transition-state theory on r2SCAN+rVV10 gives dicobalt hexacarbonyl tert-butylacetylene adsorbed on a full inhibitor layer of butanethiol (bound by BuSH → C4H9S* + ½ H2; 5.6 per nm²), less one molecule per cell, on clean TiN(100) (in-plane cell area 1.78 nm², pressure of the gas 10 Pa) (remark: not checked against measurements; its electronic state is in doubt; the reference layer relaxed to a lower form; with estimated vibrations) a log10 of the equilibrium site occupancy (fraction of sites) by the intact molecule at 250 °C, neglecting reactions of -10.1.
transition-state theory on rev-vdW-DF2//r2SCAN+rVV10 gives tetrakis(dimethylamido)hafnium adsorbed on a full inhibitor layer of p-toluidine (bound by toluidine + OH* → C7H8N* + H2O; 4.2 per nm²), less one molecule per cell, on non-crystalline HfO₂ with 6.7 surface OH groups per square nanometer (in-plane cell area 1.19 nm², pressure of the gas 10 Pa) (remark: not checked against measurements; one patch of a glass that a learned potential made; with estimated vibrations) a log10 of the equilibrium site occupancy (fraction of sites) by the intact molecule at 250 °C, neglecting reactions of -9.1.
transition-state theory on ωB97M-V//r2SCAN+rVV10 predicts that (cyclopentadienyl)tris(dimethylamido)hafnium adsorbed on a full inhibitor layer of octylphosphonic acid (bound by OctPO3H2 + NH2* → PC8H18O3* + NH3; 4.3 per nm²), less one molecule per cell, on amorphous Si₃N₄ film surface with NH₂ and NH site densities of 4.3 and 4.3 nm⁻², respectively (in-plane cell area 1.16 nm², pressure of the gas 10 Pa) (remark: not checked against measurements; one patch of a glass that a learned potential made; the reference layer relaxed to a lower form; the slab has a lower form; with estimated vibrations) has a log10 of the equilibrium site occupancy (fraction of sites) by the intact molecule at 250 °C, neglecting reactions of -7.9.
transition-state theory on optB88-vdW//r2SCAN+rVV10 predicts that H2 adsorbed on a full inhibitor layer of ethanol (bound by EtOH + OH* → C2H5O* + H2O; 3.4 per nm²) on amorphous WO₃ with an OH density of 4.1 nm⁻², as a model of native W oxide (in-plane cell area 1.46 nm², pressure of the gas 10 Pa) (remark: r2SCAN+rVV10 missed its lab check on layers' densities and losses; one patch of a glass that a learned potential made) has a log10 of the equilibrium site occupancy (fraction of sites) by the intact molecule at 250 °C, neglecting reactions of -7.0.
transition-state theory on optB88-vdW//r2SCAN+rVV10 predicts that tetrakis(dimethylamido)hafnium adsorbed on a full inhibitor layer of (dimethylamino)trimethylsilane (bound by SiMe3(NMe2) + H* → SiC3H9* + C2H7N; 3.4 per nm²), less one molecule per cell, on silicon (100)-(2×1) surface in which every dimer carries one OH group and one hydrogen atom (OH always on the same side of the row) (in-plane cell area 1.18 nm², pressure of the gas 10 Pa) (remark: not checked against measurements; with estimated vibrations) has a log10 of the equilibrium site occupancy (fraction of sites) by the intact molecule at 250 °C, neglecting reactions of -5.1.
transition-state theory on ωB97M-V//r2SCAN+rVV10 predicts that tetrakis(ethylmethylamido)hafnium adsorbed on (101)-oriented α-cristobalite SiO₂ capped with 4.9 Cl atoms per nm² of surface (in-plane cell area 1.63 nm², pressure of the gas 10 Pa) (remark: not checked against measurements) has a log10 of the equilibrium site occupancy (fraction of sites) by the intact molecule at 250 °C, neglecting reactions of -8.5.
transition-state theory on optB88-vdW//r2SCAN+rVV10 predicts that HfCl4 adsorbed on a full inhibitor layer of butylphosphonic acid (bound by BuPO3H2 → PC4H10O3* + ½ H2; 5.4 per nm²), less one molecule per cell, on pristine Co(0001) (in-plane cell area 1.47 nm², pressure of the gas 10 Pa) (remark: not checked against measurements; with estimated vibrations) has a log10 of the equilibrium site occupancy (fraction of sites) by the intact molecule at 250 °C, neglecting reactions of -6.4.
transition-state theory on optB88-vdW//r2SCAN+rVV10 gives MoCl5 adsorbed on a full inhibitor layer of butanethiol (bound by BuSH → C4H9S* + ½ H2; 7.0 per nm²), less one molecule per cell, on pristine Rh(111) (in-plane cell area 0.99 nm², pressure of the gas 10 Pa) (remark: not checked against measurements; each molecule is taken to wait as the bound ion; its electronic state is in doubt; r2SCAN+rVV10's magnetism here may be an artefact; the adsorbed precursor is ionized, so this holds only at about one per cell; the reference layer relaxed to a lower form; with estimated vibrations) a log10 of the equilibrium site occupancy (fraction of sites) by the intact molecule at 400 °C, neglecting reactions of -3.2.
transition-state theory on HSE06-D3(BJ)//r2SCAN+rVV10 predicts that tricarbonyl(trimethylenemethane)ruthenium adsorbed on a full inhibitor layer of ethanol (bound by EtOH + OH* → C2H5O* + H2O; 3.4 per nm²), less one molecule per cell, on Mo native oxide, modeled as a-MoO₃ with 4.1 OH/nm² (in-plane cell area 1.46 nm², pressure of the gas 10 Pa) (remark: not checked against measurements; one patch of a glass that a learned potential made; with estimated vibrations) has a log10 of the equilibrium site occupancy (fraction of sites) by the intact molecule at 250 °C, neglecting reactions of -6.9.
transition-state theory on r2SCAN+rVV10 predicts that tricarbonyl(trimethylenemethane)ruthenium adsorbed on a full inhibitor layer of acetylacetone (enol) (bound by Hacac → C5H7O2* + ½ H2; 2.7 per nm²), less one molecule per cell, on pristine Cu(111) (in-plane cell area 1.48 nm², pressure of the gas 10 Pa) (remark: not checked against measurements; the inhibitors move aside, over an unknown barrier; with estimated vibrations) has a log10 of the equilibrium site occupancy (fraction of sites) by the intact molecule at 250 °C, neglecting reactions of -3.4.
transition-state theory on rev-vdW-DF2//r2SCAN+rVV10 predicts that Si3H8 adsorbed on bare Ge(100) in the p(2×2) buckled-dimer reconstruction (in-plane cell area 1.28 nm², pressure of the gas 10 Pa) (remark: this method missed its lab check on desorption) has a log10 of the equilibrium site occupancy (fraction of sites) by the intact molecule at 250 °C, neglecting reactions of -8.9.
transition-state theory on optB88-vdW//r2SCAN+rVV10 gives HfCl4 adsorbed on a full inhibitor layer of octylphosphonic acid (bound by OctPO3H2 → PC8H18O3* + ½ H2; 5.7 per nm²) on pristine Ru(0001) (in-plane cell area 1.57 nm², pressure of the gas 10 Pa) (remark: not checked against measurements; with estimated vibrations) a log10 of the equilibrium site occupancy (fraction of sites) by the intact molecule at 250 °C, neglecting reactions of -8.5.
transition-state theory on r2SCAN+rVV10 gives MoO2Cl2 adsorbed on a full inhibitor layer of pyridine (bound by pyridine → C5H4N* + ½ H2; 5.2 per nm²), less one molecule per cell, on bare cubic TaN(100), distorted (1.54 nm² cell, gas at 10 Pa) (remark: not checked against measurements; the ideal slab's distortion is peculiar to this cell; with estimated vibrations) a log10 of the equilibrium site occupancy (fraction of sites) by the intact molecule at 400 °C, neglecting reactions of 0.0.
transition-state theory on optB88-vdW//r2SCAN+rVV10 gives MoCl5 adsorbed on hydrogen-passivated Si₀.₅Ge₀.₅(100)-(2×1) surface with a single H on every dimer atom (in-plane cell area 1.22 nm², pressure of the gas 10 Pa) (remark: not checked against measurements; one random arrangement of the alloy) a log10 of the equilibrium site occupancy (fraction of sites) by the intact molecule at 250 °C, neglecting reactions of -3.9.
transition-state theory on r2SCAN+rVV10 gives HfCl4 adsorbed on a full inhibitor layer of (dimethylamino)trimethylsilane (bound by SiMe3(NMe2) → SiC5H14N* + ½ H2; 1.9 per nm²), less one molecule per cell, on pristine Ir(111) (in-plane cell area 1.59 nm², pressure of the gas 10 Pa) (remark: not checked against measurements; with estimated vibrations) a log10 of the equilibrium site occupancy (fraction of sites) by the intact molecule at 250 °C, neglecting reactions of 0.0.
transition-state theory on r2SCAN+rVV10 gives Mo(CO)6 adsorbed on bare W-terminated (0001) surface of WC (in-plane cell area 0.88 nm², pressure of the gas 10 Pa) (remark: not checked against measurements) a log10 of the equilibrium site occupancy (fraction of sites) by the intact molecule at 250 °C, neglecting reactions of 0.0.
transition-state theory on r2SCAN+rVV10 gives MoCl5 adsorbed on (2×1) oxygen-covered Mo(110) surface (½ ML in threefold sites) (in-plane cell area 1.12 nm², pressure of the gas 10 Pa) (remark: not checked against measurements; includes a rearrangement of the surface; the adsorbed molecule has a nearly broken bond) a log10 of the equilibrium site occupancy (fraction of sites) by the intact molecule at 250 °C, neglecting reactions of 0.0.
transition-state theory on rev-vdW-DF2//r2SCAN+rVV10 gives tetrakis(tert-butoxo)hafnium adsorbed on amorphous Al2O3 with 7.2 F per nm² (2.22 nm² cell, gas at 10 Pa) (remark: not checked against measurements; includes a rearrangement of the surface; one patch of a glass that a learned potential made; the slab has a lower form) a log10 of the equilibrium site occupancy (fraction of sites) by the intact molecule at 250 °C, neglecting reactions of -0.1.
transition-state theory on optB88-vdW//r2SCAN+rVV10 predicts that tetrakis(dimethylamido)hafnium adsorbed on a full inhibitor layer of bis(dimethylamino)dimethylsilane (bound by SiMe2(NMe2)2 + H* → SiC4H12N* + C2H7N; 1.9 per nm²), less one molecule per cell, on disordered RuO2 layer on Ru(0001), with 3.8 OH per nm² (a model of ruthenium's native oxide) (1.57 nm² cell, gas at 10 Pa) (remark: not checked against measurements; its electronic state is in doubt; one patch of a glass that a learned potential made; with estimated vibrations) has a log10 of the equilibrium site occupancy (fraction of sites) by the intact molecule at 250 °C, neglecting reactions of 0.0.
transition-state theory on rev-vdW-DF2//r2SCAN+rVV10 predicts that bis(acetylacetonato)dioxomolybdenum adsorbed on a full inhibitor layer of butanethiol (bound by BuSH → C4H9S* + ½ H2; 6.1 per nm²) on pristine W(110) (in-plane cell area 1.48 nm², pressure of the gas 10 Pa) (remark: not checked against measurements; with estimated vibrations) has a log10 of the equilibrium site occupancy (fraction of sites) by the intact molecule at 250 °C, neglecting reactions of -9.7.
transition-state theory on optB88-vdW//r2SCAN+rVV10 predicts that MoCl5 adsorbed on a full inhibitor layer of butanethiol (bound by BuSH → C4H9S* + ½ H2; 6.5 per nm²) on clean NiAl(110) (in-plane cell area 0.92 nm², pressure of the gas 10 Pa) (remark: not checked against measurements; the adsorbed precursor is ionized, so this holds only at about one per cell; with estimated vibrations) has a log10 of the equilibrium site occupancy (fraction of sites) by the intact molecule at 400 °C, neglecting reactions of -4.4.
transition-state theory on optB88-vdW//r2SCAN+rVV10 predicts that RuO4 adsorbed on hydroxylated rutile SnO2(110), with 4.7 terminal OH and 4.7 bridging OH per nm² (1.29 nm² cell, gas at 10 Pa) (remark: not checked against measurements; sensitive to the slab's thickness) has a log10 of the equilibrium site occupancy (fraction of sites) by the intact molecule at 250 °C, neglecting reactions of -7.4.